DFT results

compound	symmetry	system	functional	result
cubic Laves phase ThRu2	-	(001) in-plane biaxial strain of -1%	CHGNet 0.3.0 (machine-learned potential)	E_strained − E_unstrained 0.021 meV atom⁻¹; mean biaxial stress (tension positive) 0.002 GPa
Ga8SnGeO16	P-1	(010) in-plane biaxial strain of -2%	MACE-MPA-0+D3(BJ) (machine-learned potential)	E_strained − E_unstrained 7.653 meV atom⁻¹; mean biaxial stress (tension positive) -5.380 GPa
10H-zinc(II) sulfide	P63mc	(10-10) in-plane biaxial strain of +3%	Stillinger-Weber (force field)	E_strained − E_unstrained 10.09 meV atom⁻¹; mean biaxial stress (tension positive) 2.804 GPa
InTeI	-	ultrathin sheet, +3% uniaxial strain along the shortest lattice vector, other dimensions fixed	GGA-PBE	E_strained − E_unstrained 3.400 meV atom⁻¹; uniaxial stress (tension positive) 0.635 N/m
NaBa4Bi3O	I4/mcm	+3% [001] uniaxial strain	GGA-PBEsol	E_strained − E_unstrained 3.733 meV atom⁻¹; uniaxial stress (+ tensile, − compressive) 1.171 GPa
silver aluminum disulfide	P3m1	+1% [1-100] uniaxial strain	GGA-PBEsol	E_strained − E_unstrained 0.581 meV atom⁻¹; uniaxial stress (+ tensile, − compressive) 1.026 GPa
AgCuAl	P3m1	under +6.75% shear between [1-100] and [11-20]	CHGNet 0.3.0 (machine-learned potential)	E_strained − E_unstrained 5.594 meV atom⁻¹; tangential stress 1.779 GPa
HfZr2N3	P-6m2	(0001) in-plane biaxial strain of +1%	PET-OMAD-S (machine-learned potential)	E_strained − E_unstrained 3.724 meV atom⁻¹; mean biaxial stress (tension positive) 5.078 GPa
Hf4Co7Ge6	Im-3m	(001) in-plane biaxial strain of -4.5%	PET-MAD-S 1.6 (machine-learned potential)	E_strained − E_unstrained 64.96 meV atom⁻¹; mean biaxial stress (tension positive) -18.10 GPa
HfZr3C4	C2/m	-1.5% biaxial strain in the (010) plane	SevenNet-l3i5 (machine-learned potential)	E_strained − E_unstrained 8.986 meV atom⁻¹; mean biaxial stress (tension positive) -7.538 GPa
copper indium oxide	P3m1	+2% [0001] uniaxial strain	PET-OMAD-S (machine-learned potential)	E_strained − E_unstrained 1.402 meV atom⁻¹; uniaxial stress (+ tensile, − compressive) 1.628 GPa
ZnNi3O4	R-3m	+2% biaxial strain in the (0001) plane, other dimensions held	PET-OMat-S (machine-learned potential)	E_strained − E_unstrained 10.35 meV atom⁻¹; mean biaxial stress (tension positive) 8.110 GPa
tantalum(V) oxide	Cmmm	(100) in-plane biaxial strain of -1%	PET-OMAD-S (machine-learned potential)	E_strained − E_unstrained 4.178 meV atom⁻¹; mean biaxial stress (tension positive) -4.947 GPa
HfSSe	R3m	under uniaxial strain of +2.4% in the [1-100] direction, other dimensions fixed	r2SCAN+D3(BJ)	E_strained − E_unstrained 5.938 meV atom⁻¹; uniaxial stress (+ tensile, − compressive) 3.450 GPa
Fe4Co2PtNi	C2/m	-1% biaxial strain in the (001) plane	PET-OMat-S (machine-learned potential)	E_strained − E_unstrained 2.575 meV atom⁻¹; mean biaxial stress (tension positive) -3.562 GPa
WMoSi4	C2/m	(001) in-plane biaxial strain of -3%	PET-MAD-S 1.6 (machine-learned potential)	E_strained − E_unstrained 37.88 meV atom⁻¹; mean biaxial stress (tension positive) -16.15 GPa
WMoTe4	-	ultrathin sheet, -1.5% in-plane uniaxial strain perpendicular to the shortest lattice vector	GGA-PBEsol	E_strained − E_unstrained 2.339 meV atom⁻¹; uniaxial stress (tension positive) -1.435 N/m
Cd3Zn3S5Se	Cm	-0.5% biaxial strain in the (001) plane	PET-OMAD-S (machine-learned potential)	E_strained − E_unstrained 0.329 meV atom⁻¹; mean biaxial stress (tension positive) -0.489 GPa
GaAlN2	R-3m	(0001) in-plane biaxial strain of +2%	DFT-LDA	E_strained − E_unstrained 13.75 meV atom⁻¹; mean biaxial stress (tension positive) 12.79 GPa
B3NP2	Imm2	(100) in-plane biaxial strain of +2%	PET-OMAD-S (machine-learned potential)	E_strained − E_unstrained 12.40 meV atom⁻¹; mean biaxial stress (tension positive) 10.20 GPa
zinc telluride	-	-0.8% [001] uniaxial strain	GGA-PBE	E_strained − E_unstrained 0.262 meV atom⁻¹; uniaxial stress (+ tensile, − compressive) -0.307 GPa
In5GaSb6	Pm	+2.4% [010] uniaxial strain	PET-OMAD-S (machine-learned potential)	E_strained − E_unstrained 3.220 meV atom⁻¹; uniaxial stress (+ tensile, − compressive) 1.291 GPa
BST 50/50	P4mm	+0.8% [110] uniaxial strain	PET-MAD-S 1.6+D3(BJ) (machine-learned potential)	E_strained − E_unstrained 0.690 meV atom⁻¹; uniaxial stress (+ tensile, − compressive) 2.230 GPa
Al3NPAs	P3m1	+1.2% [0001] uniaxial strain	GGA-PBEsol	E_strained − E_unstrained 1.232 meV atom⁻¹; uniaxial stress (+ tensile, − compressive) 1.655 GPa